Simulation summary

C (space group Fd-3m), Ti on C's site, in its lowest form at each charge by HSE06 (remark: a doubtful electronic state; a charge isn't stable at this strain) → defect level (+1/0) above E_v with -2% biaxial strain in the (001) plane, in the energetically preferred orientation -0.062 eV, defect level (+1/0) above E_v with +2% biaxial strain in the (001) plane, in the energetically preferred orientation -0.153 eV, thermodynamic transition level (+1/0) relative to the valence band maximum, uniaxial stress along [110] giving -1% strain, energetically preferred orientation -0.007 eV
the gas-phase dissociative electron attachment e⁻ + SiMe2(OEt)2 → SiMe2(OEt) + OEt⁻ by ωB97M-V//ωB97X-D3(BJ) (remark: not checked against measurements) → thermodynamic threshold energy at 0 K 3.65 eV
amorphous Si36N22C28H54 (SiCN:H, [H] = 39 at.%), reaction Si-CH3 + NH3 → Si-NH2 + CH4 of one molecule with one Si-CH3 bond, at one 1.87 Å bond picked as typical, with the attacked Si bonded to 1 N and 3 C, and the leaving C to 3 H and 1 Si at angles of 105°, 113° and 116° to the bond by rev-vdW-DF2 on r²SCAN+rVV10 geometries (remark: not checked against measurements; the glass is a bond-switching model) → relative energy ΔE of the reactant complex (free gas + empty glass = 0) 1.36 eV
dissociative ionization of gaseous BiBr by electron impact to form Bi⁺ + Br + 2 e⁻ by CCSD(T)//ωB97X-D3(BJ) (remark: not checked against measurements; an atom's spin-orbit lowering may be too small) → thermodynamic threshold energy at 0 K 9.78 eV
SiO2 on the polar faces of GaN, N atom (bonded to 1 Si at 1.89 Å and 3 Ga at 1.92 to 2.06 Å; 3.0 Å from the defect's centre; 0.3 Å into the GaN from the interface at the N face (000-1) of GaN) at interstitial H (charge +1; 2.5 Å into the GaN from the interface at the N face (000-1) of GaN) in a stack by HSE06 ΔSCF (remark: atoms' shifts narrowly missed their lab check; one small model of the interface) → ΔE_B(N 1s) with respect to the mean E_B inside the GaN without the defect 1.26 eV
first transition state in the aqueous oxidation of the Si-Si bond of Si(SiH3)F2-SiH3 (a cluster model of silicon) by peracetic acid, 3 further explicit waters, etchant at 1 mol/L, multistep oxidation; at this point: Si-O forms and H transfer by ωB97M-V/SMD//B3LYP-D4 → Si–Si(leaving group) Wiberg bond index 0.93, IAO atomic charge at the Si centre 1.15 e, IAO charge on the leaving Si 0.34 e, Wiberg index of the developing Si···O bond 0.26
gas-phase protolysis Ir(acac)(CO)2 + HCl → IrCl(CO)2 + Hacac, Hacac: acetylacetone (enol), acac: acetylacetonate by ωB97M-V//ωB97X-D3(BJ) (remark: this method missed its lab check on transition metals' reaction enthalpies) → enthalpy change of the reaction at 298 K 86.8 kJ mol⁻¹, ΔG of reaction at 100 °C and 1 bar 62.8 kJ mol⁻¹, ΔG of reaction at 200 °C and 1 bar 56.3 kJ mol⁻¹, ΔG of reaction at 300 °C and 1 bar 50.0 kJ mol⁻¹, ΔG of reaction at 400 °C and 1 bar 43.7 kJ mol⁻¹
GeP3 (space group R-3m), r2SCAN structure by LAK + Boltzmann transport with a constant mean free path (remark: the same calculation in r2SCAN missed its lab check) → ordinary R_H at 295 K (H ∥ a, low-field limit, negative if electron-like) -2.33 ×10⁻¹⁰ m³/C, low-field ordinary Hall coeff. (295 K, B ∥ c, n-type negative) -2.00 ×10⁻¹⁰ m³/C, orientationally averaged weak-field ordinary Hall coefficient at 295 K -2.22 ×10⁻¹⁰ m³/C